Calculated properties

[TM] Ti3PtSe6 (R-3, no. 148), Pt_Se^0, 30-atom supercell (remark: doubtful: the average over energy may be far from the value at the Fermi level itself, and can even change the other way): density of states within about 0.4 eV of the Fermi level = 0.527 states/eV per atom
[DFT-PBEsol] Au5Cu (P-62m, no. 189), Ag_Au (next to 9 Au and 3 Cu), on 1 of 30 sublattice sites: density of states within about 0.4 eV of the Fermi level = 0.339 states/eV per atom
[HSE12] Sc3Pt4In (R-3m), neutral Sc vacancy (14-fold site), 32-atom cell: density of states within about 0.4 eV of the Fermi level = 0.373 states/eV per atom
[vdW-DF3-opt2] Zr6NO (R32, no. 155): density of states within about 0.4 eV of the Fermi level = 0.760 states/eV per atom